According to r²SCAN, intermetallic Yb3Rh3Ga8 (Immm) has a Fermi-level DOS projected onto Yb 5d orbitals (per eV per Yb atom) of 0.34, a Fermi-level DOS projected onto Yb 4f orbitals (per eV per Yb atom) of 1.51, a Fermi-level DOS projected onto Rh 4d orbitals (per eV per Rh atom) of 0.55, a Fermi-level DOS projected onto Ga 4s orbitals (per eV per Ga atom) of 0.036 and a Fermi-level DOS projected onto Ga 4p orbitals (per eV per Ga atom) of 0.28. According to r²SCAN, intermetallic HfZr5Al3 (P6_3/mcm) has a Fermi-level DOS projected onto Hf 5d orbitals (per eV per Hf atom) of 1.10, a Fermi-level DOS projected onto Zr 4d orbitals (per eV per Zr atom) of 1.00 and a Fermi-level DOS projected onto Al 3p orbitals (per eV per Al atom) of 0.20.